monoclinic AuCl6Pb [C2/m, No. 12]
functional: r2SCAN+rVV10
E_f: -0.7 eV/atom

orthorhombic Fe13Zn3 [Amm2, No. 38]
functional: DFT (r2SCAN)
net magnetic moment μ: 2.1 Bohr magnetons per atom

monoclinic Al2Au8Sc [C2/m, No. 12]
functional: DFT (r2SCAN)
imaginary dielectric function ε2 (interband only) at 0.5 eV: 92
imaginary dielectric function ε2 (interband only) at 0.75 eV: 66
imaginary dielectric function ε2 (interband only) at 1 eV: 51
imaginary dielectric function ε2 (interband only) at 1.25 eV: 39
imaginary dielectric function ε2 (interband only) at 1.5 eV: 33
imaginary dielectric function ε2 (interband only) at 2 eV: 25

TiRh6Zn5 [Cmmm]
functional: DFT (r2SCAN)
minimum Rh–Zn interatomic distance: 2.59 Å
minimum Ti–Rh interatomic distance: 2.59 Å

CsLaCuCl6 [C2]
functional: r2SCAN+rVV10
E_f: -2.0 eV/atom

trigonal Cl6InPuSr [P-31c, No. 163]
functional: r2SCAN+U
net magnetic moment μ: 0.6 Bohr magnetons per atom

tetragonal AcSSb [P4/nmm, No. 129]
functional: r2SCAN+rVV10
minimum Ac–S interatomic distance: 3.02 Å
minimum Sb–Sb interatomic distance: 3.02 Å

orthorhombic AlCu [Cmcm, No. 63]
functional: DFT (r2SCAN)
intraband plasma frequency: 8.07 eV
root-mean-square Fermi velocity: 11.8 ×10⁵ m/s
product of electrical resistivity ρ and carrier mean free path λ: 9.16 ×10⁻¹⁶ Ω m²
lowest free-carrier plasma energy: 6.68 eV
largest principal plasma frequency: 8.82 eV
ρλ product along the best axis: 7.69 ×10⁻¹⁶ Ω m²

monoclinic Br8CoKMn2 [P2/m, No. 10]
functional: r2SCAN+U+rVV10
magnetization: 0.21 T
spin polarisation P(EF): 100 %

Y3RhSn3Ge2 [P-62m]
functional: DFT (r2SCAN)
real permittivity ε′ at 633 nm: -2.6
imaginary part of the relative permittivity at 633 nm: 23

monoclinic CaIn2O8Si2 [P2_1/c, No. 14]
functional: r2SCAN shifted to the HSE06 gap
direct absorption edge (α = 1 μm⁻¹): 5.42 eV
calculated blueshift of the absorption onset from the bandgap: 0.79 eV
direct absorption edge (α = 10 μm⁻¹): 5.95 eV
absorption coefficient at 589 nm from direct transitions: 0.00 per μm
ideal solar cell efficiency for a 0.5 μm thick absorber with direct absorption only: 0.0 %

triclinic AgAu4Pd [P-1, No. 2]
functional: DFT (r2SCAN)
avg. Bader vol. (Pd): 15.5 Å³
avg. Bader vol. (Ag): 15.3 Å³
avg. Bader vol. (Au): 17.9 Å³

orthorhombic AuCsS [Cmcm, No. 63]
functional: r2SCAN+rVV10
me*[001]: 0.28 m_e
electron effective mass along the b axis: 0.92 m_e
electron effective mass along the a axis: 1.1 m_e

monoclinic Ba3Bi2Sb4 [C2/m, No. 12]
functional: r2SCAN+rVV10
zz component of the Bi electric-field-gradient tensor in its principal axis system: -84.5 ×10²¹ V/m²
quadrupole asymmetry parameter for bismuth: 0.21
Bi quadrupolar coupling constant CQ (absolute value): 862 MHz
Bi NQR frequency ν_NQR (highest line): 143 MHz

La3CuZn2 [P4/mmm]
functional: DFT (r2SCAN)
net magnetic moment μ: 0.0 Bohr magnetons per atom

LaZnB5O10 [P21/c]
functional: DFT (r2SCAN)
hole eff. mass (b direction): 11 m_e
hole effective mass at 5 degrees from the direction perpendicular to the bc plane: 14 m_e
hole effective mass at 5° from the c axis: 30 m_e